Computed values

ordered CdSe0.5Te0.5 (space group Pm, No. 6), neutral tellurium vacancy (site 1 of 3), 24-atom host supercell by HSE12 → theoretical widest gap in the density of states around E_F 1.768 eV, theoretical highest occupied to lowest unoccupied eigenvalue gap 1.768 eV